Computed values

| formula | space group | system | functional | largest eigenvalue of κ_lat (r2SCAN, phonon BTE, T = 300 K) [W/(m K)] | mean κ_lat at 300 K with no phonon–isotope scattering (r2SCAN phonon BTE) [W/(m K)] | relative weight of four-phonon processes in the scattering of heat-conducting phonons at 300 K (r2SCAN Boltzmann transport) [%] | Λ50 at 300 K (phonon BTE, r2SCAN) [nm] | lattice contribution to the thermal conductivity along a at 300 K (Boltzmann transport, r2SCAN functional) [W/(m K)] | κL along b at 300 K (r2SCAN, phonon BTE) [W/(m K)] |
|---|---|---|---|---|---|---|---|---|---|
| Rb3AuGe4 | Pmmn | temperature: 300 | r²SCAN | 0.80 | 0.54 | 16.0 | 14.3 | 0.44 | 0.36 |
| Mg2Cd2TeSe3 | C2 | temperature: 300 | r²SCAN | 5.19 | 5.10 | 16.0 | 140.7 | 4.96 | 5.02 |